With r²SCAN, we obtain for Zr2Zn2Ga in C2/m an avg. Bader vol. (Zr) of 16.5 Å^3, an avg. Bader vol. (Zn) of 18.5 Å^3 and an avg. Bader vol. (Ga) of 19.3 Å^3.

With r²SCAN, we obtain for tetragonal Ti2FeCoSb2 in P-4m2 an orbital-resolved DOS at E_F for Ti 3d (eV⁻¹ per Ti atom) of 0.31, an orbital-resolved DOS at E_F for Fe 3d (eV⁻¹ per Fe atom) of 0.91, an orbital-resolved DOS at E_F for Co 3d (eV⁻¹ per Co atom) of 0.21, an orbital-resolved DOS at E_F for Sb 5s (eV⁻¹ per Sb atom) of 0.004 and an orbital-resolved DOS at E_F for Sb 5p (eV⁻¹ per Sb atom) of 0.058.